compound; case; functional; remark; ¹⁷⁷Hf Fermi contact hyperfine interaction [MHz]; ¹⁷⁷Hf dipolar HFC A_dip (A∥ = A_iso + 2A_dip) [MHz]
monoclinic hafnia; Sr_Hf–H_i complex, charge 0, spin 1/2, about C1 symmetry, nucleus: Hf with 7 O at 2.03 to 2.28 Å, 3.91 Å from the atom with the most spin; PBEsol on HSE06 geometries; "this charge is never the stable one; the isotropic part lacks core polarization"; 4.66; 3.91